Computed values

4H-SiC [P63mc], Al on Si's site next to B on C's site, in its lowest form at each charge
functional: r2SCAN
remark: not checked against measurements
transition level above valence band (0/-1): 0.64 eV
pressure coefficient of the transition level's height above the valence band (0/-1): 1 meV/GPa
pressure coefficient of the transition level's depth below the conduction band (0/-1): 1 meV/GPa

ordered Hf0.5Zr0.5O2 [Cmmm, #65], Re_Zr
functional: HSE06
remark: spin-orbit coupling matters here, and is left out; less sure for a partly filled d or f shell; the host's gap may be too narrow
transition level above valence band (+3/+2): 1.68 eV
transition level below conduction band (+3/+2): 3.68 eV
transition level above valence band (+2/+1): 2.18 eV
transition level below conduction band (+2/+1): 3.18 eV
transition level above valence band (+1/0): 2.50 eV
transition level below conduction band (+1/0): 2.86 eV

diamond cubic elemental silicon [Fd-3m, #227], Au_Si–Se_Si complex, net spin 2 μB at charge +1 and 1 μB at charge 0
functional: HSE06
remark: the spin is unsure
transition level above valence band (+1/0): 0.51 eV
transition level below conduction band (+1/0): 0.63 eV

interstitial Ni atom in borosilicate glass with a B:Si ratio of 4:15, mean over cells' lowest sites
functional: r²SCAN+rVV10 on r²SCAN geometries
remark: not checked against measurements; the glass is a bond-switching model
transition level above valence band (+2/+1): 1.35 eV
transition level above valence band (+1/0): 3.83 eV
transition level above valence band (0/-1): 4.39 eV

BiSbTe3 [P2/m], interstitial B, an ordered alloy
functional: r²SCAN+rVV10 with HSE06 band edges
remark: an unsure finite-size correction; a charge may not be stable; a lower state may be missing; spin-orbit coupling matters here, and is left out; this method missed its lab check
transition level above valence band (+3/+1): 0.26 eV
transition level below conduction band (+3/+1): 0.35 eV

rhombohedral YOF [R-3m], Fe on Y's site
functional: DD-RSH-CAM
remark: less sure for a partly filled d or f shell; the carriers may be the host's own; a charge may not be stable; the host's gap may be too wide; this method missed its lab check
transition level above valence band (+3/+2): 1.26 eV
transition level below conduction band (+3/+2): 7.26 eV
transition level above valence band (-2/-3): 7.97 eV
transition level below conduction band (-2/-3): 0.55 eV

Aurivillius-phase SBT [Cmc21, #36], B_i
functional: DD-RSH-CAM
remark: a lower state may be missing; this method missed its lab check
transition level above valence band (+3/+1): 4.19 eV
transition level below conduction band (+3/+1): 0.24 eV

alpha-Al2O3 [R-3c], interstitial W, net spin 0 μB at charge +6 and 1 μB at charge +5, in a metastable form at charge +5
functional: HSE06
remark: the same atoms are lower as another defect; one charge is never the lowest (negative U); an unsure charge correction
transition level above valence band (+6/+5): 0.23 eV
transition level below conduction band (+6/+5): 7.88 eV

wurtzite AlN [P63mc], As on Al's site, net spin 0 μB at charge +2 and 1 μB at charge +1
functional: r2SCAN
remark: one charge is never the lowest (negative U); this method missed its lab check
transition level above valence band (+2/+1): 2.84 eV
transition level below conduction band (+2/+1): 2.06 eV

monoclinic HfO2 [P21/c], vacancy of O next to interstitial H, on the O site with 3 Hf neighbours at a mean 2.08 Å, net spin 1 μB at charge +2 and 0 μB at charge +1, in a metastable form at charge +2
functional: DD-r²SCAN
remark: one charge is never the lowest (negative U); the pair isn't bound at some charges; the host itself traps this carrier about as well
transition level above valence band (+2/+1): 0.54 eV
transition level below conduction band (+2/+1): 6.04 eV

additional nickel atom in the amorphous MgAl2O4 matrix, mean over cells' lowest sites
functional: PBEsol on r²SCAN geometries
remark: not checked against measurements; a learned potential made the glass
transition level above valence band (+2/+1): 1.08 eV
transition level above valence band (+1/0): 2.08 eV

cubic gallium(III) phosphide, Ca_Ga
functional: HSE06
remark: a charge may not be stable; not checked against measurements
transition level above valence band (+1/0): 0.12 eV
transition level below conduction band (+1/0): 2.14 eV
transition level above valence band (0/-1): 0.35 eV
transition level below conduction band (0/-1): 1.91 eV

an extra Co atom in amorphous sp²-bonded BN, mean over cells' lowest sites
functional: r²SCAN+rVV10 on r²SCAN geometries
remark: not checked against measurements; the glass is a bond-switching model; the guest binds to a flaw of the glass in some cells
transition level above valence band (+1/-1): 0.88 eV

galena (lead sulphide) [Fm-3m, #225], Fe_i
functional: r²SCAN+rVV10 with HSE06 band edges
remark: a lower state may be missing; spin-orbit coupling matters here, and is left out; less sure for a partly filled d or f shell; this method missed its lab check
transition level above valence band (+2/+1): 0.68 eV
transition level below conduction band (+2/+1): 0.12 eV

ordered Mg0.5Zn0.5Se [P-4m2, #115], Zr_Zn, an ordered alloy
functional: G0W0 from r²SCAN + r²SCAN+rVV10 relaxation energies
remark: less sure for a partly filled d or f shell; the host's gap may be too narrow; not converged with the cell's size; not checked against measurements
transition level above valence band (+2/+1): 1.96 eV

cubic diamond (carbon), Be_C–O_C complex, in its lowest form at each charge
functional: DD-r²SCAN
transition level above valence band (-1/-2): 4.82 eV
pressure coefficient of the transition level's height above the valence band (-1/-2): 4 meV/GPa
pressure coefficient of the transition level's depth below the conduction band (-1/-2): 1 meV/GPa

zirconium orthosilicate (ZrSiO4) [I41/amd, #141], V_Zr, net spin 1 μB at charge -1 and 0 μB at charge -2
functional: HISS
remark: one charge is never the lowest (negative U); this method missed its lab check
transition level above valence band (-1/-2): 2.14 eV
transition level below conduction band (-1/-2): 5.27 eV

single Pd adatom on a freestanding 1T-ZrSe2 monolayer
functional: r²SCAN+rVV10
remark: the carrier is lower when delocalised; one charge is never the lowest in HSE06 (negative U); such values missed their lab check
transition level above valence band (+2/+1): -0.57 eV
transition level below conduction band (+2/+1): 1.42 eV
transition level relative to the vacuum level (+2/+1): -6.56 eV

quartz (silicon dioxide) [P3221, #154], Mg_Si–Li_i complex, net spin 1 μB at charge 0 and 0 μB at charge -1
functional: DD-r²SCAN
transition level above valence band (0/-1): 3.86 eV
transition level below conduction band (0/-1): 6.72 eV

anatase titania, Ni_Ti, net spin 0 μB at charge 0 and 1 μB at charge -1
functional: DD-r²SCAN
remark: the same atoms are lower as another defect
transition level above valence band (0/-1): 1.24 eV
transition level below conduction band (0/-1): 2.74 eV

ordered In0.25Al0.75P [P-43m, #215], La_In, an ordered alloy
functional: DD-RSH-CAM
remark: less sure for a partly filled d or f shell
transition level above valence band (+1/0): 0.20 eV
transition level below conduction band (+1/0): 2.35 eV

Ga3AlP4 [P-43m], Sn on Ga's site, an ordered alloy
functional: r²SCAN with HSE06 band edges + a hydrogenic model with r²SCAN's band mass
remark: this method missed its lab check
transition level above valence band (+1/0): 2.25 eV
transition level below conduction band (+1/0): 0.04 eV

monoclinic gallia, N_O–Zn_Ga complex, in its lowest form at each charge
functional: r2SCAN
remark: the pair may not be bound; its two charges lie on unlike sites or axes; not checked against measurements
transition level above valence band (0/-1): 1.12 eV
pressure coefficient of the transition level's height above the valence band (0/-1): 0 meV/GPa
pressure coefficient of the transition level's depth below the conduction band (0/-1): 45 meV/GPa

ordered Ga0.25Al0.75P [P-43m, #215], Cd_Ga, an ordered alloy
functional: HSE06
remark: may be too deep; not checked against measurements
transition level above valence band (0/-1): 0.37 eV
transition level below conduction band (0/-1): 1.93 eV